Calculated properties

## a free-standing (211) film of 5 cation layers cut from antipolar orthorhombic (Pbca) HfO2, indexed on a 10.0 × 5.2 × 5.0 Å cell, at +3% biaxial strain, bare
one-shot HSE06 on r²SCAN+rVV10 orbitals and geometries results
remark: not checked against measurements; it may have no barrier to the lower form; only metastable
surface energy σ (mean of both faces, relative to the equally strained crystal): 1.33 J m-2
energy relative to the unstrained bulk monoclinic (P21/c) phase: 519.7 meV per cation

## a-InGaO (In:Ga = 1:5), O vacancy holding two H (charge +2)
r2SCAN results
remark: not checked against measurements; a learned potential made the glass; without the cell's charged background, about 0.2 eV higher per unit of positive charge; with the core hole its sign may differ; some sites include a lasting rearrangement of the glass
O 1s core-level shift ΔEB in the initial-state approximation, averaged over O within 4 Å of the defect excluding hydroxyl groups and referenced to those atoms without the defect (mean value for 9 sites): 0.19 eV
O 1s core-level shift ΔEB in the initial-state approximation, averaged over O within 4 Å of the defect excluding hydroxyl groups and referenced to those atoms without the defect (lowest value among 9 sites): 0.06 eV
highest of 9 per-site averages of the initial-state O 1s XPS binding energy shift for non-hydroxyl oxygen within 4 Å of the defect, with respect to the same atoms in its absence: 0.30 eV

## gaseous CBr3I, name: tribromoiodomethane
G0W0@ωB97X-D3(BJ)//ωB97X-D3(BJ) results
EB of occupied level 7 (numbered from the HOMO, degenerate levels grouped): 19.2 eV

## amorphous In-Ga-Zn oxide (In:Ga:Zn = 1:4:1), Ga atom (bonded to 5 O; 2.88 Å from the defect) at interstitial H (charge -1; as a hydroxyl; nearest metals Ga at 2.5 Å, Ga at 2.5 Å, Ga at 2.7 Å, Ga at 2.9 Å and Zn at 2.9 Å)
r2SCAN results
remark: not checked against measurements; a learned potential made the glass; metals trap two of the electrons, and in HSE06 such forms are almost never as stable as charge +1; includes a lasting rearrangement of the glass; without the cell's charged background, about 0.2 eV higher per unit of positive charge; with the core hole its sign may differ
Ga 1s BE shift (initial state only) vs. mean Ga BE of the defect-free film: -0.06 eV
initial-state contribution to the Ga 1s binding energy shift, referenced to the same atom with no defect present: -0.09 eV

## hexagonal La2O3 (P-3m1), Y on La's site next to a vacancy of O, charge -1, spin 1/2, on the O site with 6 La at a mean 2.73 Å, about C1 symmetry, nucleus: La with 7 O at 2.31 to 2.77 Å, 3.96 Å from the atom with the most spin
DD-PBE0 on HSE06 geometries results
remark: this charge is never the stable one; the defect's images may have set the spin's place; the isotropic part lacks core polarization
¹³⁹La isotropic hyperfine coupling constant: 14.7 MHz
axial component T of the ¹³⁹La A-tensor (A∥ = a_iso + 2T): 0.30 MHz

## 4H-silicon carbide, Ag substituting for Si, 4H polytype, charge +1, spin 1, on the hexagonal site of Si, about C1 symmetry
DD-PBE0 on HSE06 geometries results
spin population summed over all Ag atoms: 0.29 electrons
spin population summed over all C atoms: 1.56 electrons
spin population summed over all Si atoms: 0.15 electrons

## gaseous BMe3(SMe2), name: (dimethyl sulfide)trimethylboron
G0W0@ωB97X-D3(BJ)//ωB97X-D3(BJ) results
remark: not checked against measurements
EB of occupied level 13 (numbered from the HOMO, degenerate levels grouped): 20.5 eV
EB of occupied level 14 (numbered from the HOMO, degenerate levels grouped): 21.1 eV
EB of occupied level 15 (numbered from the HOMO, degenerate levels grouped): 22.4 eV
EB of occupied level 16 (numbered from the HOMO, degenerate levels grouped): 23.6 eV
EB of occupied level 17 (numbered from the HOMO, degenerate levels grouped): 26.0 eV

## the reaction PFO* → PF* + O* on Pt(111)
rev-vdW-DF2 results
oxygen-phosphorus distance in the activated complex (bond being broken): 2.26 Å
transition-state imaginary-mode wavenumber with immobile slab atoms, sign dropped: 231 cm⁻¹
net charge on the adsorbate at the saddle point (Bader partitioning): -0.12 e
ZPVE correction to the forward barrier height: -0.04 eV

## gaseous Ir(acac)(C2H4), name: (acetylacetonato)(ethylene)iridium
G0W0@ωB97X-D3(BJ)//ωB97X-D3(BJ) results
remark: not checked against measurements
EB of occupied level 13 (numbered from the HOMO, degenerate levels grouped): 14.1 eV
EB of occupied level 14 (numbered from the HOMO, degenerate levels grouped): 14.4 eV
EB of occupied level 15 (numbered from the HOMO, degenerate levels grouped): 14.5 eV
EB of occupied level 16 (numbered from the HOMO, degenerate levels grouped): 14.7 eV
EB of occupied level 17 (numbered from the HOMO, degenerate levels grouped): 15.1 eV
EB of occupied level 18 (numbered from the HOMO, degenerate levels grouped): 15.4 eV

## aqueous cleavage of the Si-O bond of Si(OSi(OH)3)F2-OSi(OH)3 (a cluster model of SiO2) by water (helped by H3PO4), 3 further explicit waters, etchant at 1 mol/L, associative path
LC-ωPBE-D3(BJ)/SMD//B3LYP-D4 results
remark: this method missed its lab check; in ωB97M-V/SMD it lies below a neighboring minimum, so is no barrier from that side
ΔG‡ for H transfer via TS3 measured from the separated reactants at 25 °C: 29.1 kJ/mol

## dinickel silicide (Ni2Si) (#62), isolated [001] wire in vacuum, 0.64 nm in diameter,, 21 atoms per repeat, as Ni14Si7
RPBE on rescaled r²SCAN geometries results
remark: functionals differ widely on its moments
maximum atomic magnetic moment: 0.00 μB

## aqueous oxidation of the Si-Si bond of SiH3-SiH3 (a cluster model of silicon) by H2O2 with H3O⁺, 3 further explicit waters, etchant at 1 mol/L, its parts already together, one-step oxidation
DLPNO-CCSD(T)/CBS//B3LYP-D4 plus ωB97M-V/SMD solvation results
remark: this method missed its lab check
relative Gibbs energy of the TS referenced to separated reactants (2 Si-O bonds formed, Si-Si bond broken, O-O bond broken, 2 H transferred, 25 °C): 135.5 kJ/mol

## SiBrCH3* → SiCH3* + Br* on W(110)
harmonic transition-state theory on RPBE//rev-vdW-DF2 results
remark: no saddle, as the path falls straight to the products
log10(kf/s⁻¹) at 200 °C: 12.6
log10(kf/s⁻¹) at 300 °C: 12.7
log10(kf/s⁻¹) at 400 °C: 12.8
log10 of the reverse rate constant in s⁻¹ at 300 °C, per site at unit coverages: -24.1

## reaction Si3H8* + F* → SiH3SiH2SiH2* + HF* on Si-terminated PtSi(011) (axes b < a < c) precovered with 5.1 F per nm², 1.58 nm² cell
harmonic transition-state theory on optB88-vdW//rev-vdW-DF2 results
remark: the same calculation in rev-vdW-DF2 missed its lab check on clean surfaces' barriers; it may split as it lands; the surface itself rearranges
200 °C forward rate constant per site at unit coverages, log10(k/s⁻¹): -9.4
300 °C forward rate constant per site at unit coverages, log10(k/s⁻¹): -5.5
400 °C forward rate constant per site at unit coverages, log10(k/s⁻¹): -2.8

## zinc blende SiGe, Ag substituting for Si, an ordered alloy, charge 0, spin 1/2, about Cs symmetry, nucleus: Ge with 3 Si at 2.38 to 2.40 Å and 1 Ag at 2.54 Å, with the most spin, mean of 2 alike
HSE06 results
remark: not the lowest state that a search found; not HSE06's ground state; may be spin-contaminated; sensitive to the k-mesh
spin-up minus spin-down electron count in the atom's Voronoi cell: 0.242 electrons
s-orbital spin population in the atom's PAW sphere: 0.016 electrons
local p-channel spin population (PAW-sphere projection): 0.131 electrons
integrated d spin density inside the atomic PAW sphere: 0.001 electrons

## reaction Co(iPr-dad)2(g) + 2 SiH4(g) → CoSi2(s) + 6 C2H4(g) + 4 HCN(g) + 6 H2(g), iPr-dad: 1,4-diisopropyl-1,4-diazabutadiene
ωB97M-V with measured sublimation enthalpies and rev-vdW-DF2's formation energy of the solid results
remark: this method missed its lab check
ΔrH(298 K): 7.38 eV

## tantalum (Ta) (#229), vacancy-trapped argon, Ar next to 9 Ta, including the vacancy's formation, Ar taken from Ar gas
RPBE on rescaled r²SCAN geometries results
remark: not checked against measurements
solution energy without ZPE correction: 7.52 eV
E_sol incl. r2SCAN ZPE: 7.54 eV

## AlP (F-43m) with Mg on 6.25% of the Al sites (1.5×10²¹ cm⁻³), periodic array of neutral dopants, at the undoped r2SCAN lattice, no spin-orbit coupling
r2SCAN results
remark: not checked against measurements
free holes per dopant: 1

## intergranular diffusion of In along the Σ5 (210)[001] symmetrical tilt boundary in fcc Rh
r2SCAN results
remark: this method missed its lab check
[001] diffusion activation energy, migration plus any defect formation: 2.30 eV
[1-20] diffusion activation energy, migration plus any defect formation: 2.55 eV
activation energy in the easiest direction minus the bulk value: -1.13 eV
Qgb,min − Q_bulk + E_seg: -1.89 eV

## α-AlF3(01-12) with one added AlF3 unit, reaction Al(THF)2* + 3 F* → AlF3(THF)2(g) at the added Al atom (originally bonded to 5 F), 1.92 nm² cell
r²SCAN+rVV10 results
remark: not checked against measurements; a state may be metastable
energy change on desorption of the etch product: 3.67 eV

## amorphous InGaZnO4, Zn atom (bonded to 3 O; to 4 O without the defect; 1.82 Å from the defect) at an O vacancy holding one H (charge -1; as H on metal; the missing O was bonded to 1 Ga and 3 Zn; nearest metals Zn at 1.6 Å, Zn at 1.8 Å, Ga at 1.9 Å, Zn at 2.0 Å and In at 3.4 Å)
r2SCAN results
remark: such values missed their lab check; a learned potential made the glass; metals trap two of the electrons, and in HSE06 such forms are almost never as stable as charge +1
zinc-67 quadrupolar coupling C_Q: -15.4 MHz
asymmetry parameter η of the electric field gradient tensor: 0.29

## gaseous HfMeF3, name: trifluoro(methyl)hafnium
binary-encounter-Bethe (BEB) theory on G0W0 levels//ωB97X-D3(BJ) results
remark: not checked against measurements
kiz (Maxwellian, Te = 2 eV): 9.3e-17 m³/s
kiz (Maxwellian, Te = 3 eV): 1e-15 m³/s
kiz (Maxwellian, Te = 5 eV): 8.7e-15 m³/s
kiz (Maxwellian, Te = 10 eV): 5.5e-14 m³/s

## Nb segregated at the Σ5 (210)[001] symmetric tilt grain boundary in fcc Cu, one solute atom per 0.86 nm²
RPBE results
remark: the same calculation in r2SCAN missed its lab check
segregation energy at the most stable site, relative to a substitutional site in bulk Cu (negative = favorable segregation): -0.46 eV

## SiH2I2* → SiH2I* + I* on Mo(110)
RPBE//rev-vdW-DF2 results
remark: it probably has a faster way to split; no saddle, as the path falls straight to the products; a reactant or product has no intact minimum; further bonds break past the saddle
highest energy on the proposed pathway, relative to the vapour-phase reactant: -0.10 eV

## NH3-assisted hydrolysis of the Si–N bond in the silicon nitride cluster model Si(NH2)2(OH)-N(SiH3)2 in aqueous solution, 3 further explicit waters, etchant at 1 mol/L, associative path
ωB97M-V/SMD//B3LYP-D4 results
remark: this method missed its lab check
reactant complex (RC) electronic energy relative to infinitely separated reactants: -43.2 kJ/mol
Eel(TS1) − Eel(separated reactants) for Si–O bond formation with 2 H transfers: -0.3 kJ/mol
Eel(adduct intermediate) − Eel(separated reactants): -67.3 kJ/mol
electronic energy of the silicon–nitrogen bond cleavage transition state (TS2) referenced to the infinitely separated reactants: 9.7 kJ/mol
electronic energy of the post-reactive complex measured from the reactants at infinite separation: -95.8 kJ/mol

## CCHCHCHC_ads → CCHCHCC_ads + H_ads on silicon-terminated Mo5Si3(110)
RPBE//rev-vdW-DF2 results
remark: not checked against measurements
reaction energy at infinite separation of the adsorbed species: 0.55 eV

## V2AlC (P63/mmc), Ni on C's site
PBEsol on r²SCAN geometries results
remark: not checked against measurements
dissolution energy of Ni with bulk Ni and diamond as reference states: 4.74 eV

## ditungsten carbide (W2C) (#162), Li diffusion by exchange with a vacancy, on W's site, paired with a vacancy of W
optB86b-vdW on r²SCAN geometries results
remark: the same calculation in r2SCAN missed its lab check
extrinsic diffusion activation energy (fixed vacancy concentration): 2.90 eV

## amorphous oxide with a metal composition of In:Ga:Zn = 3:1:2, O atom (bonded to 3 In and 1 Zn; 3.42 Å from the defect) at an O vacancy (charge +2; the missing O was bonded to 1 In, 2 Ga and 1 Zn; nearest metals Zn at 2.2 Å, Ga at 2.3 Å, Ga at 2.4 Å, In at 2.5 Å and Zn at 3.4 Å)
r2SCAN results
remark: not checked against measurements; a learned potential made the glass; without the cell's charged background, about 0.2 eV higher per unit of positive charge; with the core hole its sign may differ
O 1s BE shift (initial state only) vs. mean O BE of the defect-free film: 0.20 eV
initial-state contribution to the O 1s binding energy shift, referenced to the same atom with no defect present: 0.20 eV

## decomposition of CH4* to CH3* + H* over Al/Co-terminated CoAl(110) in the presence of coadsorbed AlCl (4.4 nm⁻²), 0.91 nm² cell
optB88-vdW//rev-vdW-DF2 results
remark: the same calculation in rev-vdW-DF2 missed its lab check on clean surfaces' barriers; the program warned about an electronic state
intrinsic activation energy of the surface step, from the adsorbed reactant: 0.73 eV

## SiO2 film on a relaxed Si0.25Ge0.75(001) substrate, Ge dangling bond (backed by two Si and one Ge) (charge -1; 0.9 Å into the Si0.25Ge0.75 from the interface; nearest its centre are Ge at 0.0 Å, Si at 2.4 Å and Si at 2.5 Å) in a stack
PBEsol on HSE06 geometries results
remark: atoms' shifts narrowly missed their lab check; one small model of the interface; the alloy is an ordered stand-in
O 1s ΔBE due to the defect (initial state, single atom, r = 3.3 Å from the defect centre): -0.23 eV
O 1s ΔBE due to the defect (initial state, single atom, r = 3.4 Å from the defect centre): -0.27 eV
Si 2p ΔBE due to the defect (initial state, single atom, r = 3.6 Å from the defect centre): -0.33 eV
Si 2p ΔBE due to the defect (initial state, single atom, r = 3.8 Å from the defect centre): -0.32 eV
change in Ge 2p binding energy on introducing the defect (initial-state model, 2-atom average at 3.9 Å from the defect centre): -0.33 eV
Si 2p ΔBE due to the defect (initial state, single atom, r = 3.9 Å from the defect centre): -0.22 eV

## Bi_2 cluster on the clean TaC(100) surface, lowest flat-lying form
r²SCAN+rVV10 results
r_min(Bi-Bi) within the cluster: 3.83 Å
min. distance to a surface carbon atom: 2.30 Å
net Bader charge of the cluster: -0.06 e
μ_spin(cluster), Hirshfeld: 0.0 μB
metal–support adhesion energy of the whole cluster, with the free cluster held in its adsorbed shape (positive if bound): 4.88 eV